Calculated properties

Crystal & Symmetry & Case & Method & Remark & Result \\
\hline
molybdenite (MoS$_{2}$) & P6$_{3}$/mmc, hexagonal & Ga substitutional on Mo (Ga$_\text{Mo}$), 1 out of 8 & DFT-HSE06 & doubtful: it includes the strain energy of another functional's geometry & substitutional energy 5.46 eV \\
AgF2 & - & (010) film, about 11 Å thick, with I for the outermost F & DFT-PBEsol & - & electron work function 5.00 eV \\
Pb$_{5}$SSe$_{2}$Te$_{2}$ & C2/m, monoclinic & - & DFT-PBEsol & - & calculated largest eigenvalue gap in the neighborhood of the Fermi level 0.321 eV; calculated energy gap between occupied and unoccupied states 0.321 eV \\
ScPoBr & Pmmn, orthorhombic & - & PET-MAD-S 1.6+D3(BJ) (machine-learned potential) & - & enthalpy of formation -1.54 eV/atom \\